Within r²SCAN with HSE06 band edges, the HfRh3/AlN(0001) interface (remark: this method failed its lab check) is found to have an electron Schottky barrier of 3.09 eV and a hole Schottky barrier of 2.52 eV.
Pm-3m NdCd(110) on Immm Sr2PdO3(001) was studied in r²SCAN+rVV10 (remark: this method failed a lab check: work of separation), where its work of separation equals 1.42 J m⁻².
Within r²SCAN with HSE06 band edges, Re on BP(001) (remark: this method failed a lab check: a barrier's change between two contacts on one III–V crystal; this method failed a lab check: a barrier's change between two nitrides or other such compounds on Si or Ge) is found to have an electron Schottky barrier of 1.11 eV and a hole Schottky barrier of 0.84 eV.
Pnma TiB(101) on R-3m PtCoO2(0001) was studied in r²SCAN+rVV10, where its work of separation equals 6.89 J m⁻², its shortest nearest-neighbor distance across the interface equals 2.23 Å and its contact potential difference Φ(TiB) − Φ(PtCoO2) equals -1.36 eV.
Within r²SCAN+rVV10, MoSi2(001) [I4/mmm] deposited on MoS2(0001) [R3m] (remark: this method failed a lab check: work of separation) is found to have a work of separation of 0.55 J m⁻².
Within r²SCAN+rVV10 with HSE06 band edges, the AlInP2(100) [P-4m2] [zincblende (110)]/GaF3(10-14) [R-3c] heterojunction is found to have an Ev(AlInP2) - Ev(GaF3) of 5.71 eV and an Ec(AlInP2) - Ec(GaF3) of 0.14 eV.
P213 PdGa(100) on Pmc21 AlGaN2(010) [wurtzite (10-10)] was studied in r²SCAN+rVV10 (remark: this method failed a lab check: work of separation), where its work of separation equals 2.07 J m⁻².
the Ge0.5625Si0.4375–Si heterointerface, strained to Si0.25Ge0.75 (001) was studied in HSE06+SOC, where its Ec(Si) - Ec(Si0.4375Ge0.5625) equals -0.501 eV, its Ev(Si0.4375Ge0.5625) - Ev(Si) equals 0.274 eV, its calculated Eg(Si0.4375Ge0.5625) equals 0.855 eV and its calculated Eg(Si) equals 0.627 eV.
Tl(0001)/1L-Bi2Te3 was studied in r²SCAN+rVV10, where its unrelaxed W_sep equals 0.471 J m⁻², its height of the monolayer above the substrate surface equals 3.086 Å, its contact work function equals 3.609 eV and its VL shift on addition of the two-dimensional layer equals 0.583 eV.
Within DFT-r2SCAN, the TaB2/CdSe(0001) interface is found to have an interfacial energy of 0.97 J m⁻².
ZnO(10-10) [P63mc] deposited on 4H SiC(11-20) was studied in r²SCAN+rVV10, where its work of separation equals 2.80 J m⁻², its distance between the closest film and substrate atoms equals 1.70 Å and its interfacial dipole shift equals -1.38 eV.
Within r²SCAN+rVV10, Cr(110) on LiNbO3(11−20) (lithium niobate structure) is found to have an interfacial spacing d of 1.29 Å.
Within r²SCAN+rVV10, BeTe(100) [F-43m] deposited on ZnSnAs2(100) [I-42d], lattice match 3 is found to have a distance between the closest film and substrate atoms of 2.26 Å.
Ag3AsS4(010) [Pmn21] deposited on Rb2P3(111) [Fmmm] was studied in r²SCAN+rVV10, where its work of separation equals 0.60 J m⁻², its shortest nearest-neighbor distance across the interface equals 2.10 Å and its interface dipole potential step ΔV equals 2.36 eV.
Within r²SCAN+rVV10, Au(001)/rhenium trioxide-structured ReO3(110) is found to have an interfacial spacing d of 2.16 Å.
Within r²SCAN+rVV10 with HSE06 band edges, NiAl(110) on SrF2(111) (fluorite structure) is found to have an electron Schottky barrier of 3.08 eV.
Hf3Cu on amorphous ZrO2 was studied in DFT-r2SCAN (remark: a learned potential made the glass; this method failed a lab check: effective work function on HfO₂), where its EWF equals 3.676 eV.
Within DFT-r2SCAN, amorphous In0.8La0.2O1.5 on monolayer MoTe2 (remark: a learned potential made the glass; this method failed its lab check) is found to have a dielectric layer mass density of 6.433 g/cm^3 and a high-frequency dielectric constant of the insulator of 4.250.
Within DFT-r2SCAN, the Ta2C/β-Ga2O3(001) interface is found to have an interfacial energy of 0.07 J m⁻².
Within r²SCAN+rVV10 with dielectric-dependent hybrid r²SCAN band edges, F-43m CuBr(110) on P-4m2 AlGaAs2(112) [zincblende (110)], fit 2 (remark: not checked against measurements) is found to have an Ev(CuBr) - Ev(AlGaAs2) of -0.66 eV and an Ec(CuBr) - Ec(AlGaAs2) of 0.16 eV.
Mo3Te4(11-20) [R-3] deposited on SnS2(0001) [P-3m1] was studied in r²SCAN+rVV10 (remark: this method failed a lab check: work of separation), where its work of separation equals 0.14 J m⁻².
Within r²SCAN+rVV10 with HSE06 band edges, the CdSiAs2(110) [I-42d]/AgGaSe2(110) [I-42d] heterojunction, lattice match 3 (remark: this method missed its lab check) is found to have an Ev(CdSiAs2) - Ev(AgGaSe2) of 0.47 eV and an Ec(CdSiAs2) - Ec(AgGaSe2) of 0.53 eV.
Within r²SCAN+rVV10, P63/mmc PtSb(10-10) on I4/mmm In(101) is found to have a work of separation of 1.22 J m⁻², a shortest nearest-neighbor distance across the interface of 2.69 Å and a contact potential difference Φ(PtSb) − Φ(In) of 0.73 eV.
Pnma SrZrO3(010) on Fd-3m Ge(100) was studied in DFT-HSE06 (remark: this method missed its lab check), where its Ev(SrZrO3) - Ev(Ge) equals -3.16 eV and its Ec(SrZrO3) - Ec(Ge) equals 1.42 eV.